Simulation summary

| Compound | Symmetry | Method | Remark | ΔE_f [eV per atom] |
|---|---|---|---|---|
| wurtzite SiGe | - | rSCAN | - | 0.04 |
| VZr2N3 | I4/mmm | LDA | not the ground state; doubtful | -1.83 |
| tantalum vanadium carbide (TaVC2) | R3m, #160 | PBE | doubtful: it includes the strain energy of another functional's geometry | 0.00 |
| intermetallic NiCuAl | I4mm, #107 | PBEsol | - | -0.35 |